Calculated properties

bare Mo(110) surface, reaction MoO2Cl2 → MoO2Cl* + Cl* at a full inhibitor layer of hexafluoroacetylacetone (enol) (bound by Hhfac → C5HO2F6* + ½ H2; 2.6 per nm²), less one molecule per cell,, cell footprint 1.54 nm² by r2SCAN+rVV10 (remark: not checked against measurements) => energy of the transition state with respect to the separated reactants -3.87 eV, activation barrier relative to the adsorbed state 0.11 eV, reaction energy with the products still adsorbed, referenced to the separated reactants -4.10 eV
bare Cu(111) surface, reaction [C4H9S]* + Zr(NMe2)4 → NMe2* + [C4H9S]Zr(NMe2)3* (Zr(NMe2)4 = tetrakis(dimethylamido)zirconium) at a full inhibitor layer of butanethiol (bound by BuSH → C4H9S* + ½ H2; 6.1 per nm²), cell footprint 1.48 nm² by optB88-vdW//r2SCAN+rVV10 (remark: not checked against measurements; a higher saddle may lie on the way; a surface atom is drawn up, over an unknown barrier; an inhibitor lifts off the surface, over an unknown barrier; from a constrained structure, not a true saddle) => energy of the transition state with respect to the separated reactants 1.74 eV, activation barrier relative to the adsorbed state 2.42 eV